Calculated properties

Calculations on SrIr2CuGa4 [R-3m] with r2SCAN meta-GGA yield an absolute value of eQV_zz/h at the iridium nucleus of 124 MHz and a highest nuclear quadrupole resonance frequency of iridium of 61.9 MHz.
With r2SCAN meta-GGA, we obtain for CaCu5-type LaCo5 [P6/mmm] an unscreened plasma frequency of 4.04 eV, a Fermi-surface rms average of vF of 3.45 ×10⁵ m/s, a ρλ of 12.5 ×10⁻¹⁶ Ω m², a min. plasma freq. of 3.80 eV, a largest principal plasma frequency of 4.48 eV and an electrical resistivity times electron mean free path (ρ·λ) for transport along the best axis of 11.5 ×10⁻¹⁶ Ω m².